Calculated properties

Formula; Symmetry; System; Functional; Share of the heat-carrying phonons' scattering that is by four-phonon collisions at 300 K by the Boltzmann equation in PBEsol [%]; Free path beyond which half of the heat is carried at 300 K by the Boltzmann equation in PBEsol [nm]
ScGaO3; No. 161; temperature: 300; GGA-PBEsol; 5; 43.7